{"compound": "HfAu4Zn2", "space_group": "R-3m", "method": "r²SCAN", "reflectivity at 450 nm [%]": 59, "reflectivity at 550 nm [%]": 61, "reflectivity at 633 nm [%]": 64, "reflectivity at 650 nm [%]": 65}
{"compound": "In7Ag2Ca3", "space_group": "R-3m", "method": "r²SCAN", "reflectivity at 450 nm [%]": 62, "reflectivity at 550 nm [%]": 64, "reflectivity at 633 nm [%]": 67, "reflectivity at 650 nm [%]": 66}
{"compound": "ScNiGa2", "space_group": "Cmcm", "method": "r²SCAN", "reflectivity at 450 nm [%]": 45, "reflectivity at 550 nm [%]": 51, "reflectivity at 633 nm [%]": 55, "reflectivity at 650 nm [%]": 57}
{"compound": "PtCoTe4", "space_group": "C2/m", "method": "r2SCAN+rVV10", "reflectivity at 450 nm [%]": 54, "reflectivity at 550 nm [%]": 59, "reflectivity at 633 nm [%]": 56, "reflectivity at 650 nm [%]": 56}
{"compound": "Pt3Ni5", "space_group": "P4/mmm", "method": "r²SCAN", "reflectivity at 450 nm [%]": 64, "reflectivity at 550 nm [%]": 68, "reflectivity at 633 nm [%]": 71, "reflectivity at 650 nm [%]": 72}
{"compound": "Mg2Cu3", "space_group": "Cmce", "method": "r²SCAN", "reflectivity at 450 nm [%]": 64, "reflectivity at 550 nm [%]": 79, "reflectivity at 633 nm [%]": 85, "reflectivity at 650 nm [%]": 85}
{"compound": "La2Zn3Ga", "space_group": "Fmmm", "method": "r²SCAN", "reflectivity at 450 nm [%]": 54, "reflectivity at 550 nm [%]": 53, "reflectivity at 633 nm [%]": 54, "reflectivity at 650 nm [%]": 55}
{"compound": "Mn5Cr3", "space_group": "Cmmm", "method": "r²SCAN", "reflectivity at 450 nm [%]": 41, "reflectivity at 550 nm [%]": 31, "reflectivity at 633 nm [%]": 30, "reflectivity at 650 nm [%]": 31}
{"compound": "In2Pt3Ca", "space_group": "P6/mmm", "method": "r²SCAN", "reflectivity at 450 nm [%]": 53, "reflectivity at 550 nm [%]": 68, "reflectivity at 633 nm [%]": 66, "reflectivity at 650 nm [%]": 66}
{"compound": "D019 Co3Ti", "method": "r²SCAN", "reflectivity at 450 nm [%]": 64, "reflectivity at 550 nm [%]": 62, "reflectivity at 633 nm [%]": 58, "reflectivity at 650 nm [%]": 57}
{"compound": "Au6ScSi2", "space_group": "P4/mmm", "method": "r²SCAN", "reflectivity at 450 nm [%]": 54, "reflectivity at 550 nm [%]": 53, "reflectivity at 633 nm [%]": 57, "reflectivity at 650 nm [%]": 57}
{"compound": "In2YCa3", "space_group": "Pmc21", "method": "r²SCAN", "reflectivity at 450 nm [%]": 51, "reflectivity at 550 nm [%]": 55, "reflectivity at 633 nm [%]": 55, "reflectivity at 650 nm [%]": 54}
{"compound": "B2 RhSc", "space_group": "Pm-3m", "method": "r²SCAN", "reflectivity at 450 nm [%]": 29, "reflectivity at 550 nm [%]": 45, "reflectivity at 633 nm [%]": 60, "reflectivity at 650 nm [%]": 61}
{"compound": "IrPaLi", "space_group": "P4/nmm", "method": "r²SCAN", "reflectivity at 450 nm [%]": 44, "reflectivity at 550 nm [%]": 44, "reflectivity at 633 nm [%]": 43, "reflectivity at 650 nm [%]": 43}
{"compound": "Sc4PTe2S", "space_group": "P2/m", "method": "r²SCAN", "reflectivity at 450 nm [%]": 27, "reflectivity at 550 nm [%]": 32, "reflectivity at 633 nm [%]": 40, "reflectivity at 650 nm [%]": 40}
{"compound": "Rh2FeAl", "space_group": "Fm-3m", "method": "r²SCAN", "reflectivity at 450 nm [%]": 55, "reflectivity at 550 nm [%]": 56, "reflectivity at 633 nm [%]": 52, "reflectivity at 650 nm [%]": 52}